RPBE//r²SCAN+rVV10 run on Si(001)-(2×1)-Br surface, neutral Al atom on Si's site, 2.36 nm² supercell (remark: r2SCAN+rVV10 missed its lab check) finished: E_seg, 9th → 1st (outermost) layer (negative if favorable) = -0.76 eV, energy of the atom in the second layer relative to the ninth layer = -0.08 eV, third-layer segregation energy between the dimer rows, referenced to the ninth layer, negative if favourable = -0.26 eV, energy change on moving the atom from the ninth to the third layer, beneath a dimer row = 0.06 eV, ΔE_seg (L9 → L4, trough site between dimer rows), <0 favourable = -0.16 eV, layer-9-to-layer-4 segregation energy, beneath-dimer-row position, negative values favour segregation = 0.06 eV